Computed values

Compound, Symmetry, System, Functional, Formation enthalpy [eV]
ordered In0.5Ga0.5N, Cc, "neutral Ga vacancy (site 2 of 2), 32-atom cell, μ_i = μ_i(pure element)", MACE-MPA-0 (machine-learned potential), 5.95